gaseous CoCl2(tmeda), name: dichloro(tetramethylethylenediamine)cobalt by ωB97M-V//ωB97X-D3(BJ) → weight of Co-centered 3d orbitals in the relaxed anion's excess-electron orbital 91 %, weight of Cl-centered 3p orbitals in the relaxed anion's excess-electron orbital 5 %, rms radius of the anion orbital holding the extra electron after geometry relaxation 1.1 Å